Calculated properties

According to HSE06-D3//r2SCAN+rVV10, H$_{2}$ on the fluorinated anatase TiO$_{2}$(101) surface, terminal F 5.2 nm⁻², bridging F 5.2 nm⁻² (undissociated, 0.86 molecules/nm²) (remark: not checked against measurements) has an adsorption energy (negative if bound) of -0.09 eV.
At the r²SCAN level, a Zn atom (bonded to 4 O at 1.92 to 2.06 Å) in a-GaZnO (Ga:Zn = 1:5) (undefected host, quenched structure no. 4) (remark: such values missed their lab check; a learned potential made the glass) shows a quadrupole coupling C_Q of ⁶⁷Zn of -13.4 MHz and a field-gradient asymmetry η of 0.34.
According to optB88-vdW//rev-vdW-DF2, the reaction Al(hfac)Cl2* → AlCl2* + hfac* on Al/Cu-terminated θ-CuAl2(101) (hfac: hexafluoroacetylacetonate) (remark: the same calculation in rev-vdW-DF2 missed its lab check; the surface itself rearranges; DFT didn't follow the whole path) has an activation barrier from the adsorbed reactant of 1.04 eV.
At the HSE06 on r2SCAN+rVV10 geometries level, antipolar orthorhombic (Pbca) Hf0.5Zr0.5O2 with La on 12.5% of the cation sites and Mo on 6.25% of the cation sites (stress-free, one quasi-random Hf13Zr13La4Mo2O64 cell) (remark: not checked against measurements) shows a highest filled level relative to the polar Pca21 phase's (aligned at the anions) of 0.09 eV and a lowest empty level relative to the polar Pca21 phase's (aligned at the anions) of -0.05 eV.
At the rev-vdW-DF2 on r2SCAN+rVV10 geometries level, a single Na atom on unsupported pristine trigonal-prismatic (1H) monolayer WSe$_{2}$ at 4% equibiaxial tensile strain (remark: not checked against measurements) shows a barrier to pass through the sheet from where it lands of 4.07 eV.
At the HSE level, C on Al's site in GaAl3P4 (P-43m) (an ordered alloy) (remark: a charge may not be stable; this method missed its lab check on levels) shows an emission width at 300 K (hole capture at charge 0) of 0.54 eV.
At the PBEsol on r2SCAN geometries level, vacancy-mediated indium diffusion in Hf (P6$_{3}$/mmc) (replacing hafnium, with a hafnium-site vacancy as its partner) (remark: the same calculation in r2SCAN missed its lab check on differences between solutes) shows an activation energy of diffusion with equilibrium vacancies of 3.24 eV and an activation energy of diffusion at a fixed vacancy concentration of 0.89 eV.
According to r²SCAN, an O atom (neighbours Ga at 1.82 Å (which has 4 O), Zn at 1.90 Å (4 O), In at 2.18 Å (5 O); 3.05 Å from the defect) at an O vacancy (charge 0; the missing O was bonded to 2 Ga and 1 Zn; nearest metals Ga at 1.7 Å, Ga at 1.7 Å, Zn at 2.8 Å, Ga at 3.2 Å and Ga at 3.3 Å) in amorphous 1:3:2 indium-gallium-zinc oxide (remark: not checked against measurements; a learned potential made the glass; with the core hole its sign may differ) has an initial-state O 1s binding-energy shift (relative to its element's mean in the defect-free film) of -0.30 eV and an initial-state O 1s binding-energy shift (relative to the same atom without the defect) of -0.24 eV.
At the one-shot HSE06 on r2SCAN+rVV10 orbitals and geometries level, a free-standing Hf$_{0.5}$Zr$_{0.5}$O$_{2}$ slab (parent phase: polar orthorhombic Pca21, orientation: (011), cation layers: 6) (polar direction c, Hf/Zr/Hf/Zr plane sequence, 1×2 slab cell, O²⁻ addition (positive face) and removal (negative face), 1 of each per 75 Å² cell) (remark: not checked against measurements; the bare film is only metastable) shows an energy change from the bare film (per pair of charges put on the faces, negative if favorable) of -2.082 eV and a change in ionisation energy from the bare film (from the bulk band edge, mean of both faces) of -0.61 eV.
According to DD-r2SCAN, a substitutional tin atom complexed with hydrogen at an interstitial site in cubic diamond (C) (net magnetization 0 μB (q = +1), 1 μB (q = 0)) (remark: the pair isn't bound at some charges; such values missed their lab check) has a vertical emission energy if radiative (electron capture at charge +1) of 1.96 eV, a vertical photoionization energy (electron release from charge 0) of 4.46 eV, a vertical emission energy if radiative (hole capture at charge 0) of 1.12 eV and a vertical photoionization energy (hole release from charge +1) of 3.62 eV.
According to optB88-vdW//rev-vdW-DF2, adsorbed CH$_{2}$CH$_{2}$OH on Ir(111) with preadsorbed Cl at 7.8 atoms/nm² (surface cell area 1.03 nm²) (remark: the same calculation in rev-vdW-DF2 missed its lab check on clean surfaces; the layer rearranges into a higher form than its reference, and a lower one may exist; the search may have missed a lower arrangement of the layer) has a formation energy (against CH4(g), H2O(g) and H2(g)) of 1.97 eV and a change in adsorption energy from the clean surface (positive if weaker) of 0.84 eV.
According to LDA, wurtzite BeO alloyed with Mg at 25% of the cation sites (zero stress, single Be$_{36}$Mg$_{12}$O$_{48}$ SQS, homogeneous polarization switching via the nonpolar h-BN-like phase) (remark: not checked against measurements) has a switching barrier of 250.8 meV per formula unit and an energy of the reversed state relative to the start, with the dopants left in place of 6.9 meV per formula unit.
According to harmonic transition-state theory on optB88-vdW//rev-vdW-DF2, the reaction CH3CCH* → CH3CC* + H* on Si/Ti-terminated Ti5Si3(0001) (remark: the same calculation in rev-vdW-DF2 missed its lab check on barriers; the program warned about an electronic state) has a log10 of the forward rate constant in s⁻¹ (200 °C) of 2.7, a log10 of the forward rate constant in s⁻¹ (300 °C) of 4.7, a log10 of the forward rate constant in s⁻¹ (400 °C) of 6.1, a log10 of the backward rate constant in s⁻¹ (300 °C, per site at unit coverages) of -1.5 and a log10 of the reaction probability per collision from the gas (300 °C) of 0.0.
At the r²SCAN level, an O atom (bonded to 4 In; to 3 In without the defect; 3.16 Å from the defect) at interstitial H (charge -1; as a hydroxyl; nearest metals Ga at 2.4 Å, In at 2.5 Å, In at 2.6 Å, In at 2.6 Å and In at 2.9 Å) in a-InGaO (In:Ga = 2:1) (remark: such values missed their lab check; a learned potential made the glass; it may ionize in a larger cell; metals trap two of the electrons, and in HSE06 such forms are almost never as stable as charge +1) shows a quadrupole coupling C_Q of ¹⁷O of -2.51 MHz and a field-gradient asymmetry η of 0.20.
According to rev-vdW-DF2, the band of the Hf-N stretch of NH2 bonded to two Hf (one mode per cell) at the reacting site after the step N-H* + MoO2Cl2 → N-MoO2Cl* + HCl on aminated monoclinic HfO2(001), with 3.8 bridging NH2 and 3.8 bridging OH per nm² (1.1 nm² cell) (remark: not checked against measurements; the product may have lower forms; less sure, as it couples to atoms that were held) has an infrared intensity (per cell, field normal to the surface) of 0.9 km/mol.
At the GGA-PBEsol level, Co (P63/mmc) (in tension along [10-10], other stresses relaxed) (remark: past the first instability in PBEsol) shows a transverse strain (along [-12-10], at 12.5% tensile strain) of -3.0 %, a transverse strain (along [-12-10], at 15% tensile strain) of -3.2 %, a transverse strain (along [-12-10], at 17.5% tensile strain) of -3.3 %, a transverse strain (along [-12-10], at 20% tensile strain) of -3.3 %, a transverse strain (along [-12-10], at 22.5% tensile strain) of -3.4 % and a transverse strain (along [-12-10], at 25% tensile strain) of -3.4 %.
At the HSE level, a substitutional selenium impurity at the oxygen site in β-Ga$_{2}$O$_{3}$ (C2/m) (charge +3, spin 1/2, on the O site with 3 Ga at a mean 1.91 Å, about C1 symmetry, nucleus: Ga with 5 O at 1.88 to 2.02 Å and 1 Se at 2.89 Å, 2.89 Å from the atom with the most spin) (remark: this charge is never the stable one) shows a quadrupole coupling eQVzz/h of ⁶⁹Ga of 19.5 MHz, a field-gradient asymmetry η of 0.48, a net spin on the atom (in its Voronoi cell) of 0.004 electrons, a net s spin on the atom (in its PAW sphere) of -0.001 electrons, a net p spin on the atom (in its PAW sphere) of -0.001 electrons and a net d spin on the atom (in its PAW sphere) of 0.001 electrons.
At the r²SCAN level, a substitutional titanium impurity at the germanium site in hexagonal GeO$_{2}$ (charge 0, atom: Ge with 4 O at 1.74 to 1.76 Å, 3.2 Å from the defect) shows a Bader charge of Ge (ground state) of 2.52 e and a change in the Bader charge of Ge (from the perfect crystal) of 0.00 e.
According to r²SCAN, an interstitial carbon atom paired with a substitutional sulfur atom on the ruthenium site in Ru (P6$_{3}$/mmc) (96-site supercell, pair distance 3.68 Å, no shared host neighbors, C coordinated to 6 Ru) has a change in the relaxation volume on pairing of 0.4 Å³, a largest displacement of a host atom of 0.13 Å, a Bader charge of C of -0.85 e, a shortest C-Ru distance of 1.98 Å, a Bader charge of S of -0.52 e and a shortest S-Ru distance of 2.30 Å.
According to LAK on r2SCAN geometries, Si$_{3}$Ge in the P-4m2 structure with 0.521% substitution of Si by B (1.9×10²⁰ cm⁻³) (ordered alloy, periodic array of neutral dopants, site next to 4 Si, undoped r2SCAN lattice, site symmetry -42m, no SOC) (remark: the same calculation in HSE06 missed its lab check; another form is close in energy, and other methods may prefer it) has a calculated change in the band gap (undoped host with as many holes in jellium) of 0.004 eV, an optical effective mass (undoped host with as many holes in jellium) of 0.329 m_e and a unscreened plasma energy (undoped host with as many holes in jellium) of 0.889 eV.
At the rev-vdW-DF2 level, C diffusion into the Si-terminated MnP-type RhSi(011) surface (lattice setting b < a < c, 1.3 × 10¹⁴ C atoms/cm², initial state the most stable site at depth ≤ 2.15 Å, final state the most stable site at depth 2.15–4.3 Å) (remark: not checked against measurements) shows an overall barrier (without zero-point energy) of 1.18 eV, a zero-point correction to the barrier of -0.07 eV and a rate prefactor (300 °C) of 1.4e+13 s⁻¹.
At the r2SCAN+rVV10 level, N$_{2}$ on θ-TaN(0001) with a full NH layer in place of the next N layer (undissociated, 1.12 molecules/nm²) (remark: an idealized termination) shows a net Bader charge on the adsorbate of -0.02 e and a work function change on adsorption of 0.02 eV.
According to r2SCAN+rVV10, Al,W co-doped antipolar orthorhombic Pbca Hf$_{0.5}$Zr$_{0.5}$O$_{2}$ with 12.5% Al and 6.25% W on the cation sites (cell and ions relaxed to zero stress, single Hf$_{13}$Zr$_{13}$Al$_{4}$W$_{2}$O$_{64}$ SQS cell) has an effective coordination number of W of 6.0, a mean bond length of W of 1.950 Å, an effective coordination number of O of 3.2 and a mean bond length of O of 2.090 Å.
According to r2SCAN+rVV10, (Al, V) co-doped monoclinic Hf$_{0.5}$Zr$_{0.5}$O$_{2}$ (P21/c) with 9.38% Al and 9.38% V on the cation sites (cell and ions relaxed to zero stress, single Hf$_{13}$Zr$_{13}$Al$_{3}$V$_{3}$O$_{64}$ SQS cell) has an effective coordination number of V of 4.4, a mean bond length of V of 1.803 Å, an effective coordination number of O of 2.9 and a mean bond length of O of 2.042 Å.
At the LAK ΔSCF on r2SCAN geometries level, an O atom (neighbours Zn at 1.97 Å (which has 4 O), In at 2.10 Å (5 O), Zn at 2.10 Å (4 O), In at 2.33 Å (6 O); 1.61 Å from the defect) at an O vacancy (charge +2; the missing O was bonded to 1 In and 2 Zn; nearest metals Zn at 2.0 Å, Zn at 2.1 Å, In at 2.3 Å, Zn at 3.2 Å and In at 3.6 Å) in a-InZnO (In:Zn = 5:1) (remark: not checked against measurements; a learned potential made the glass; without the cell's charged background, about 0.2 eV higher per unit of positive charge) shows a core-level O 1s binding-energy shift (relative to its element's mean in the defect-free film) of 0.39 eV.
At the HSE level, interstitial O near the interface of HfO2/SiO2 on Si(001) (0.6 Å into the Si from interface 1, the upper (001) face of Si against SiO2, bonded to 2 Si at charge 0) (remark: one site in one model; the defect moves or rebonds away from this site) shows a net spin moment (charge state 0) of 0.00 μB, a length of the O atom's shortest bond, to Si (charge state 0) of 1.609 Å and an intrinsic atomic orbital (IAO) charge of the O atom (charge state 0) of -0.91 e.
At the HSE06 on r2SCAN geometries level, tin impurity on silicon site at an intrinsic (vacancy-type) Frank partial dislocation in Si (Fd$\bar{3}$m) (Burgers vector 1/3⟨111⟩, line along ⟨110⟩, fault plane (111), core structure: 5/7 ring, with every atom fourfold, one defect per 15.4 Å of line) (remark: the same calculation in r2SCAN missed its lab check) shows a binding energy to the dislocation (positive if they attract, charge 0) of 0.70 eV.
According to r²SCAN, a Ga atom (bonded to 4 O; 3.57 Å from the defect) at an O vacancy with one H 2.9 Å away (charge -1; as H on metal; the missing O was bonded to 2 In, 1 Ga and 1 Zn; the metals nearest to the vacant site are Ga at 1.6 Å, In at 1.9 Å, Zn at 2.3 Å, In at 2.3 Å and Zn at 3.0 Å) in amorphous In-Ga-Zn oxide (In:Ga:Zn = 2:1:1) (remark: not checked against measurements; a learned potential made the glass; it may ionize in a larger cell; metals trap two of the electrons, and in HSE06 such forms are almost never as stable as charge +1; without the cell's charged background, about 0.2 eV higher per unit of positive charge; with the core hole its sign may differ) has an initial-state Ga 1s binding-energy shift (relative to its element's mean in the defect-free film) of 0.05 eV and an initial-state Ga 1s binding-energy shift (relative to the same atom without the defect) of -0.16 eV.
According to PBEsol on HSE06 geometries, a substitutional nitrogen impurity at the oxygen site complexed with a substitutional zirconium impurity at the silicon site in alpha-quartz SiO$_{2}$ (P3$_{2}$21) (charge +2, spin 1/2, about C1 symmetry, nucleus: O with 1 Si at 1.63 Å and 1 Zr at 1.91 Å, 2.76 Å from the atom with the most spin) has an isotropic ¹⁷O hyperfine coupling a of -4.58 MHz, an axial ¹⁷O hyperfine coupling b (A∥ = a + 2b) of -4.17 MHz, a quadrupole coupling eQVzz/h of ¹⁷O of -2.56 MHz and a net spin on the atom (in its Voronoi cell) of 0.028 electrons.
According to r²SCAN, an O atom (bonded to 1 In and 2 Ga at 1.82 to 2.11 Å) in amorphous In-Ga-Zn oxide (In:Ga:Zn = 1:4:1) (defect-free, quenched sample 5) (remark: such values missed their lab check; a learned potential made the glass) has a quadrupole coupling C_Q of ¹⁷O of 4.82 MHz and a field-gradient asymmetry η of 0.85.
At the rev-vdW-DF2 level, an ordered monolayer of the phosphonic acid C6H6F9O3P (R-PO(OH)2 → RPO3H* + ½ H2, R = 1H,1H,2H,2H-perfluorohexyl) on adsorbate-free Cu(100) surface (2.25 molecules/nm², 1 per cell) (remark: this kind of calculation missed its lab check; such tilts were far too large) shows a tilt of the tails from the surface normal of 56 degrees.
At the GGA-PBEsol level, the band of the Al-N stretch of NH2 bonded to Al (one mode per cell) on AlN(10-10), with one NH2 on each top Al and one H on each top N (0.9 nm² cell) (remark: not checked against measurements) shows an infrared intensity (per cell, field normal to the surface) of 49 km/mol.